DFT results

Crystal & System & Functional & Remark & Result \\
\hline
antiparallel bilayer of H-WTe2 on ZrS2 in AbC AcA stacking & stacking sequence read from the bottom up, capital letters denote anions, lattice-matched by strain & r2SCAN+rVV10 & not checked against measurements; rough, as the gap is nearly or fully closed & perpendicular distance between facing atomic planes of neighbouring layers 3.233 angstrom; electrostatic potential jump from the vacuum below to the vacuum above 444.3 mV; interlayer C-mode frequency (rigid-layer approximation) 17.9 cm⁻¹; ω_LBM (rigid layers) 32.7 cm⁻¹; transferred electron density Δn (bottom layer → top layer) -13.30 ×10¹² cm⁻² \\
bilayer of α-In2Se3-type Ga2Te3 (fourfold side up) on α-In2Se3-type Ga2Te3 (fourfold side down) in AbBcA CaBbC stacking & stacking written from the bottom layer up, anion sites capitalized & optB86b-vdW & not checked against measurements; rough, as the gap is nearly or fully closed; a layer's own planes slip at some shifts, so it may keep its form only by symmetry; sensitive to the choice of valence shells & perpendicular distance between facing atomic planes of neighbouring layers 3.154 angstrom \\